First-principles data

Compound, Space group, System, Theory, Formation energy per atom [eV atom⁻¹]
Ta2Os3IrZn2, P4/mmm, -, r²SCAN, -0.28
rhombohedral lead hafnium oxide, No. 148, -, HSE, -2.57
orthorhombic NaLaHg2Ti4O12, No. 44, ISPIN = 1, r²SCANh, -2.74
orthorhombic ScHfN2, No. 59, -, r²SCAN, -2.12